First-principles data

r2SCAN predicts that tetragonal Zr$_2$SnGeTe$_2$ in I4/mmm, tetragonal has a net magnetization of 0.0 μB/atom.

r2SCAN+U predicts that TlNiF5 in C2/c has a net magnetization of 0.0 μB/atom.

r2SCAN+rVV10 gives monoclinic Rb$_2$Sn$_2$O$_5$ in C2/m, monoclinic a formation energy of -1.7 eV atom⁻¹.

an optimally tuned hybrid (PBE-based, with a spin-orbit correction) predicts that Cs2PdI4 in P4/mmm has a calculated difference between the minimum direct gap and the fundamental gap with the optimally tuned hybrid functional of 0.37 eV.

r2SCAN+U predicts that monoclinic Rb$_3$Na$_2$Ni$_2$F$_{12}$ in Cm, monoclinic (remark: the magnetic order is undecided) has a maximum magnetic moment on an individual atom of 0.91 Bohr magnetons, a magnetisation μ$_{0M}$ of 0.04 T and a lowest energy among non-FM spin configurations, referenced to FM of 0.0 meV per magnetic atom.

r2SCAN predicts that orthorhombic LuAu$_3$ in Pmmn, orthorhombic has a formation energy of -0.7 eV atom⁻¹.

r2SCAN predicts that rhombohedral FLiBe in R-3, rhombohedral has a high-frequency dielectric constant ε$_∞$ (r2SCAN) of 1.77.

r2SCAN gives monoclinic GdSBr in P2$_1$/c, monoclinic a formation energy of -2.3 eV atom⁻¹.

r2SCAN+rVV10 predicts that cubic LiTl$_3$Cl$_4$ in I-43m, cubic has a formation energy of -1.4 eV atom⁻¹.

HSEsol gives orthorhombic lithium aluminum selenide in Pmc2$_1$, orthorhombic a formation energy of -1.2 eV atom⁻¹.

r2SCAN gives rhombohedral Be$_2$B$_6$N$_7$ in R-3m, rhombohedral a V/N of 6 Å3/atom.

r2SCAN+U predicts that tetragonal Li$_2$Ni$_3$O$_3$F$_2$ in I4/mmm, tetragonal has a formation energy of -2.0 eV atom⁻¹.

r2SCAN gives orthorhombic Be$_2$B$_2$O$_5$ in Pna2$_1$, orthorhombic a high-frequency dielectric constant ε$_∞$ (r2SCAN) of 2.90.

HSE06 predicts that orthorhombic calcium metagermanate perovskite has a net magnetization of 0.0 μB/atom.

r2SCAN0 predicts that monoclinic Fr$_2$KYCl$_6$ in C2/m, monoclinic has a V/N of 35 Å3/atom.

r2SCAN+rVV10 gives orthorhombic Rb$_2$PdSe$_2$ in Immm, orthorhombic a net magnetization of 0.0 μB/atom.

r2SCAN predicts that tetragonal BaRh$_2$Sb$_2$ in I4/mmm, tetragonal has a modulus of rigidity (G) of 25 GPa and an elastic modulus (E) of 67 GPa.

r2SCAN gives cubic CoPt$_3$ in Pm-3m, cubic a modulus of rigidity (G) of 96 GPa and an elastic modulus (E) of 255 GPa.

r2SCAN+rVV10 gives tetragonal BaBe$_2$N$_2$ in I4/mcm, tetragonal a mass density of 4.57 g/cm^3, an energy above the convex hull of competing phases of -108 meV/atom and an E$_{coh}$ per atom of 5.11 eV atom⁻¹.

PBEsol predicts that tetragonal Mn$_2$SnS$_4$ in I-42m, tetragonal has a maximum magnetic moment on an individual atom of 3.61 Bohr magnetons, a magnetisation μ$_{0M}$ of 0.00 T and a lowest energy among non-FM spin configurations, referenced to FM of -290 meV per magnetic atom.

HSE06 predicts that hexagonal CsRbLu$_2$O$_4$ in P6$_3$/mmc, hexagonal has a net magnetization of 0.0 μB/atom.

the Bethe-Salpeter equation (on r2SCAN's bands) gives rhombohedral Mg$_2$HfTiO$_6$ in R3, rhombohedral a BSE binding energy of the lowest singlet exciton of 1.395 eV, a splitting between the lowest singlet and the lowest bright exciton of 64 meV, a first bright exciton's total oscillator strength of 0.29 per nm³, an oscillator strength of the first bright exciton along its strongest polarization direction of 0.4 per nm³ and an exciton singlet–triplet splitting of 249.7 meV.

PBE predicts that orthorhombic Hf$_2$RhPd$_2$Si$_2$ in Pbam, orthorhombic has a modulus of rigidity (G) of 83.8 GPa and an elastic modulus (E) of 217 GPa.

r2SCAN predicts that hexagonal dipotassium diselenide in P-62m, hexagonal has a net magnetization of 0.0 μB/atom.